Computed values

ZrNb5N6 (R32), neutral Nb vacancy (site 2 of 2), 48-atom cell; hybrid DFT (HSE06); density of states within about 0.4 eV of the Fermi level: 0.211 states/eV per atom
tetragonal Zr$_{5}$C$_{2}$N$_{3}$ (I4/mmm), neutral V$_{C}$ center, 50-atom supercell; r2SCAN+rVV10; density of states within about 0.4 eV of the Fermi level: 0.253 states/eV per atom
monoclinic HfScZr$_{6}$Sb$_{4}$P$_{4}$ (Cm); DFT-PBEsol; density of states within about 0.4 eV of the Fermi level: 0.402 states/eV per atom; energy of mixing from HfZr3Sb2P2 and ScZr3Sb2P2 in the P3m1 structure: -3.036 meV/atom
monoclinic Hf$_{3}$ZrC$_{3}$N (Cm), S$_{N}$ center (next to 3 Hf and 3 Zr), sublattice concentration 1/6; DFT-PBEsol (remark: doubtful: it relaxed to a cell whose proportions differ from the given one's by over 8%); density of states within about 0.4 eV of the Fermi level: 0.182 states/eV per atom
TaV5Rh2 (P-4m2), Mn substituting for Ta, 1 in 4; DFT-PBEsol; density of states within about 0.4 eV of the Fermi level: 1.014 states/eV per atom; spin polarisation near the Fermi level: 0.43 %; net spin moment of the cell: 0.954 μB; largest spin moment on one atom: 1.255 μB
trigonal ZrMoSe$_{3}$Te (P3m1), P$_{Se}$ center (site 3 of 3), sublattice concentration 1/12; LAK; density of states within about 0.4 eV of the Fermi level: 0.309 states/eV per atom
trigonal TaTi$_{2}$SnSe$_{8}$ (P3m1), Bi$_{Ti}$ center (site 2 of 2), 16.7% Bi substitution; rVV10; density of states within about 0.4 eV of the Fermi level: 0.404 states/eV per atom
tetragonal ordered In$_{4.5}$Ga$_{0.5}$Sn (P4/mmm), neutral V$_{Sn}$ center, 24-atom supercell; SCAN+rVV10; density of states within about 0.4 eV of the Fermi level: 0.460 states/eV per atom
cubic V$_{3}$Cr$_{5}$ (Im$\bar{3}$m); r2SCAN+rVV10; density of states within about 0.4 eV of the Fermi level: 0.763 states/eV per atom
γ′-Ni$_{3}$Al, Ge$_{Ni}$ center, sublattice concentration 1/24; DFT (r2SCAN); density of states within about 0.4 eV of the Fermi level: 0.633 states/eV per atom; spin polarisation near the Fermi level: -31.90 %; net spin moment of the cell: 3.658 μB; largest spin moment on one atom: 0.338 μB
NbMoS2Se2 (Imm2), I substituting for S (next to 3 Nb), 12.5% I; rVV10; density of states within about 0.4 eV of the Fermi level: 0.320 states/eV per atom
monoclinic Ag$_{7}$Al$_{3}$ (Pm), Cd$_{Ag}$ center (site 3 of 7), sublattice concentration 1/28; mBEEF; density of states within about 0.4 eV of the Fermi level: 0.238 states/eV per atom